cassiterite (SnO2), oxygen–tin divacancy (Va(O)–Va(Sn)), charge -1, spin 1/2, about C1 symmetry, nucleus: Sn with 6 O at 2.06 to 2.09 Å, 3.58 Å from the atom with the most spin / DFT-HSE06 (remark: the isotropic part lacks core polarization) / isotropic ¹¹⁹Sn hyperfine coupling a: 22.5 MHz / axial ¹¹⁹Sn hyperfine coupling b (A∥ = a + 2b): -0.83 MHz
the reaction TiBr2* + H* → TiBr* + HBr* on Si-terminated C54-TiSi2(111) / RPBE//rev-vdW-DF2 (remark: this method puts whole depositions too far uphill) / reaction energy (each species adsorbed separately): 1.01 eV
aqueous cleavage of the Si-H bond of Si(OSiH3)(SiH3)2-H (a cluster model of silicon's native oxide) by F⁻, associative pathway, 3 additional explicit waters, etchant concentration 1 mol/L / ωB97M-V/SMD//B3LYP-D4 (remark: this method missed its lab check) / Gibbs energy barrier at 25 °C (largest rise from the reactants or any minimum reached first): 88.5 kJ/mol / log10 of the Eyring rate per bond in s⁻¹ (25 °C, 1 mol/L of etchant): -2.7 / log10 of the second-order Eyring rate constant per bond in L mol⁻¹ s⁻¹ (25 °C, dilute limit): -2.7
anatase-type TiO2 with a clean exposed (101) plane, ordered monolayer of the amine C10H6F17N (R-NH2 → RNH2*, R = 1H,1H,2H,2H-perfluorodecyl), Γ = 2.58 molecules nm⁻², 1/cell / rev-vdW-DF2 (remark: this kind of calculation missed its lab check) / monolayer thickness (from the uncoated surface's top atom to the molecules', not counting H): 10.5 Å